DFT results

[r2SCAN meta-GGA] amorphous InGaZnO4 with a low mass density of 4.75 g cm⁻³, In atom (bonded to 5 O; 2.55 Å from the defect) at interstitial H (charge +1; as a hydroxyl; nearest metals Zn at 2.5 Å, In at 2.6 Å, Ga at 2.6 Å, Zn at 2.6 Å and Zn at 2.8 Å) (remark: not checked against measurements; a learned potential made the glass; includes a lasting rearrangement of the glass; without the cell's charged background, about 0.2 eV higher per unit of positive charge; with the core hole its sign may differ): ΔE_B(In 1s, initial state) with respect to the pristine-film In average = 0.10 eV, In 1s binding energy shift in the initial-state approximation, relative to the same atom without the defect = 0.03 eV
[r2SCAN+rVV10//rev-vdW-DF2] loss of one Cl atom from adsorbed AlH3Cl to the surface, forming AlH3* and Cl*, on Al-terminated Al3Ti(110) (remark: the same calculation in rev-vdW-DF2 missed its lab check): reaction barrier measured from the adsorbed reactant = 0.42 eV
[PBE0-D3(BJ)//ωB97X-D3(BJ)] gaseous RuF3, name: ruthenium trifluoride (remark: not checked against measurements; a ground state's spin is unsure): adiabatic ionisation potential (AIP) = 10.60 eV
[r2SCAN meta-GGA] diamond cubic silicon (#227), Pd diffusing interstitially, path: the lowest for long-range travel, charge 0 (remark: this method missed its lab check): diffusion barrier at -1.5% volume change under isotropic (hydrostatic) strain = 0.190 eV, diffusion barrier at +1.5% volume change under isotropic (hydrostatic) strain = 0.094 eV, migration energy at -2% biaxial strain in the (001) plane for the most favorable orientation = 0.234 eV, migration energy at +2% biaxial strain in the (001) plane for the most favorable orientation = 0.074 eV, activation energy for migration in the most favorable orientation, uniaxially stressed along [110] to -1% strain = 0.154 eV, activation energy for migration in the most favorable orientation, uniaxially stressed along [110] to +1% strain = 0.118 eV
[r2SCAN+rVV10] hydrogenated amorphous silicon carbide (SiC:H) with 42% H (modelled as Si40C44H60), reaction Si-CH3 + HF → Si-F + CH4 of one molecule with one Si-CH3 bond, at one 1.88 Å bond picked for a low transition state, with the attacked Si bonded to 2 C and 2 Si, and the leaving C to 3 H and 1 Si at angles of 108°, 109° and 114° to the bond (remark: the glass is a bond-switching model): ΔZPE of the pre-reaction complex (vs. free molecule + bare glass) = 0.05 eV, ZPE(TS) − ZPE(free gas) − ZPE(empty glass) = -0.04 eV, ZPE-corrected minus uncorrected reaction energy (relative to the free gas and the empty glass, by-product released to the gas phase) = 0.02 eV
[HSE06 on r2SCAN geometries] amorphous In-Ga-Zn-O (In:Ga:Zn = 1:2:1), O atom (bonded to 3 Ga; 3.51 Å from the defect) at interstitial H (charge -1; as a hydroxyl; nearest metals Ga at 2.4 Å, In at 2.5 Å, Ga at 3.0 Å, In at 3.3 Å and Ga at 3.3 Å) (remark: such values missed their lab check; a learned potential made the glass; metals trap two of the electrons, and in HSE06 such forms are almost never as stable as charge +1; includes a lasting rearrangement of the glass): ¹⁷O quadrupole coupling constant (C_Q) = 5.58 MHz
[ωB97M-V//ωB97X-D3(BJ)] gaseous IrO2(OH), name: hydroxodioxoiridium (remark: not checked against measurements; the double hybrid and the other functionals disagree): IP_vert = 10.77 eV, adiabatic ionisation potential (AIP) = 10.35 eV
[HSE06 on r2SCAN+rVV10 geometries] Lu-doped wurtzite AlN with Lu on 33.3% of cation sites, (0001) thin film, -3% epitaxial strain, one Al32Lu16N48 SQS supercell, lowest unconstrained path found for ferroelectric switching of 48 f.u. (remark: not checked against measurements): energy barrier to polarisation reversal, ΔE_b = 35.0 meV per formula unit
[PBE0-D3(BJ)//ωB97X-D3(BJ)] gas-phase ion-pair formation e⁻ + tBuCOOH → (CH3)3CCO⁺ + OH⁻ + e⁻, parent molecule: pivalic acid (remark: not checked against measurements): thermochemical onset at 0 K = 9.47 eV
[PW6B95-D3(BJ)//ωB97X-D3(BJ)] gas-phase reaction Si(CH3)2(N(CH3)2)2 + Si(OH)(OSiH3)3 → Si(OH)(CH3)2(N(CH3)2) + Si(OSiH3)3(N(CH3)2), second reactant: a molecular model of a lone silanol; surface modeled: silica (remark: not checked against measurements): enthalpy barrier at 298 K with respect to the free reactants on the singlet potential energy surface = 60.5 kJ/mol
[RPBE//rev-vdW-DF2] CH3C(O)O* dissociation to CH3CO* + O* at the (111) surface of copper: reaction barrier measured from the adsorbed reactant = 2.15 eV
[PBEsol (partly with r2SCAN force constants) + T-matrix and Boltzmann transport] cubic BAs (F-43m), O on As's site, charge +1, O relaxed off the site, no free-carrier scattering, 1e20 defects/cm³ (remark: the same calculation in r2SCAN missed its lab check on dopants that give free carriers; from a small supercell, whose images affect the defect strongly): avg. phonon-defect scattering rate (ΔM only, f = 1.5 THz) = 0.14 ns⁻¹, avg. phonon-defect scattering rate (ΔM only, f = 2 THz) = 0.44 ns⁻¹, avg. phonon-defect scattering rate (ΔM only, f = 3 THz) = 2.2 ns⁻¹, avg. phonon-defect scattering rate (ΔM only, f = 4 THz) = 8.3 ns⁻¹, avg. phonon-defect scattering rate (ΔM only, f = 6 THz) = 47 ns⁻¹, avg. phonon-defect scattering rate (ΔM only, f = 8 THz) = 52 ns⁻¹
[DFT-LDA] polar orthorhombic (Pca21) HfO2 with Ca on 3.12% of the cation sites and compensating vacancies on 1.56% of the O sites, (001) film at 0% biaxial strain, one quasi-random Hf31CaO63 cell, uniform polarization reversal through the tetragonal structure (remark: not checked against measurements): energy barrier to polarisation reversal, ΔE_b = 62.8 meV per formula unit, ΔE(reversed − initial), same dopant site occupancy = 16.1 meV per formula unit, switched charge density along c divided by two (P_s) = 52.1 μC/cm²
[r2SCAN + a Boltzmann size-effect model] β-ZnPd (#123), (111) surface orientation, [1-10] transport direction, no grain boundaries, purely diffuse surface scattering (remark: not checked against measurements; its bulk resistivity comes from a calculation that missed its lab check): resistivity at 295 K for a film thickness of 5 nm = 17.9 μΩ·cm, resistivity at 295 K for a film thickness of 10 nm = 11.5 μΩ·cm, resistivity at 295 K for a film thickness of 20 nm = 8.16 μΩ·cm
[ωB97M-V/C-PCM//B3LYP-D4] the aqueous cleavage of the Ge-Si bond of Ge(OSiH3)2(SiH3)-SiH3 (a cluster model of SiGe under its native oxide) by F⁻, 3 further explicit waters, etchant at 1 mol/L, an alternative to the lowest path found, associative path (remark: this method missed its lab check; rough, as a constrained structure stands in for a saddle; ωB97M-V's barriers for Ge and SiGe are far above those from measured etch rates): ΔG‡ at 25 °C (maximum rise in G from the reactants or any prior minimum) = 129.5 kJ/mol
[harmonic transition-state theory on rev-vdW-DF2] CH2CH2I* dissociation to CH2CHI* + H* at the (110) surface of molybdenum (remark: this method missed its lab check on barriers; the path may rise further; only an estimate, as no saddle converged; a reactant or product has no intact minimum): log10 of the forward rate constant in s⁻¹ at 200 °C = 11.2, log10 of the forward rate constant in s⁻¹ at 300 °C = 11.4, log10 of the forward rate constant in s⁻¹ at 400 °C = 11.5
[scalar-relativistic Hartree-Fock] isolated neutral N–Au atom pair, collision: head-on, energy: CM frame, electronic state: lowest found (remark: not checked against measurements): apsis of the collision at 1000 eV = 0.4753 Å, apsis of the collision at 3000 eV = 0.3187 Å
[HSE06 on r2SCAN geometries] GaAs (F-43m), As on Ga's site at the Ga core of the 30° Shockley partial, Burgers vector 1/6⟨112⟩, line along ⟨110⟩, glide plane (111), core structure: glide set, with its core atoms paired along the line, one defect per 16.0 Å of line (remark: not checked against measurements): most stable charge state at the dislocation core with the Fermi level at mid-gap = 2 e, thermodynamically stable defect charge state in bulk, midgap Fermi level = 1 e, charge transition level ε(+2/+1) in the bulk, relative to the VBM = 0.50 eV, charge transition level ε(+1/0) in the bulk, relative to the VBM = 0.86 eV
[harmonic transition-state theory on RPBE//rev-vdW-DF2] the reaction Mo(NH)F4* → Mo(NH)F3* + F* on Mo/N-terminated β-Mo2N(001): log10 of the forward rate constant in s⁻¹ at 200 °C = 7.5, log10 of the forward rate constant in s⁻¹ at 300 °C = 8.5, log10 of the forward rate constant in s⁻¹ at 400 °C = 9.2, log10 of the site-normalized backward rate constant in s⁻¹ at unit coverages, 300 °C = 5.0
[RPA@PBEsol//r2SCAN+rVV10] SiMe3Cl adsorbed on bare cubic TaN(100), distorted, 0.65 intact molecules per nm² (remark: not checked against measurements; the thin slab distorts; the surface is metastable, as it has a lower form; at best metastable, as a reacted form is lower in r2SCAN+rVV10): energy of adsorption, negative when adsorption is favorable = -0.59 eV
[scalar-relativistic Hartree-Fock] isolated neutral Sc–Bi atom pair, lowest state found, E(AB) − E(A) − E(B) (remark: not checked against measurements): interaction energy ΔE_int at 0.7 Å = 784.9 eV, interaction energy ΔE_int at 0.8 Å = 482.5 eV, interaction energy ΔE_int at 0.9 Å = 310.7 eV, interaction energy ΔE_int at 1 Å = 207.6 eV
[r2SCAN+rVV10] vacancy-compensated Sr-doped Pca2₁ Hf0.5Zr0.5O2, Sr on 3.12% of cation sites and vacancies on 1.56% of O sites, (001) film with ε_xx = ε_yy = -1% in the film plane, one quasirandom Zr16Hf15SrO63 supercell, monodomain, index 1 for the long axis, index 3 for the polarization direction relative to fluorite (remark: not checked against measurements): C11 = 410 GPa, C22 = 380 GPa, C33 = 387 GPa, C23 = 131 GPa, C13 = 128 GPa, C12 = 170 GPa
[HSE06 hybrid DFT] 4H-SiC (P63mc), B on C's site next to B on C's site, in its lowest form at each charge (remark: not checked against measurements): relaxation volume (charge state +1, electron reservoir at the VBM) = 8.5 Å^3, charge-state +1 relaxation volume, Fermi level pinned to the conduction band edge = 8.9 Å^3, dE_f/dε_∥ ((001) biaxial strain, tension positive, charge state +1, E_F = E_VBM) = -103 meV/%, minimum ∂E_form/∂ε over orientations, uniaxial tension along [100] with lateral relaxation, charge state +1, Fermi level at E_v = -97 meV/%, max. dE_f/dε over orientations (uniaxial stress ∥ [100], tensile ε > 0, q = +1, E_F = E_VBM) = 73 meV/%
[optB88-vdW//r2SCAN+rVV10] amorphous Si3N4 with 4.3 NH2 and 4.3 NH per 100 Å² of surface, reaction ZrCl4 → ZrCl3* + Cl*, surface cell area 1.16 nm² (remark: not checked against measurements; its edge-sharing tetrahedra may be unusually reactive; one patch of a glass that a learned potential made; other bonds change too; the slab has a lower form): reaction energy from the separated reactants to the adsorbed products = -1.97 eV